DFT results

| Formula | Symmetry | Case | Theory | Remark | Result | experiment |
|---|---|---|---|---|---|---|
| BaSrHf2O6 | P4/mmm | +2% biaxial strain in the (001) plane | revTPSS | - | mean electron effective mass 0.49 electron masses | - |
| Ta2Fe3Ga | P63/mmc | - | PET-OMat-S (machine-learned potential) | - | elastic constant C44 65.50 GPa; Poisson's ratio (Hill average) 0.298; longitudinal speed of sound in a polycrystal 5.061 km/s; transverse speed of sound in a polycrystal 2.714 km/s; elastic Debye temperature 378.2 K | - |
| W3SnSSe7 | P3m1 | - | PET-MAD-S 1.6 (machine-learned potential) | doubtful: it includes the strain energy of another functional's geometry | formation energy -0.4 eV per atom | - |
| cubic perovskite SrSnO3 | - | +2% uniaxial deformation along [001] | HSE06@PBE | - | theoretical band gap 2.5 eV | SrSnO3 (Pnma): optical gap = 3.88 eV (298 K, direct allowed transition, undoped, UV-visible absorption) |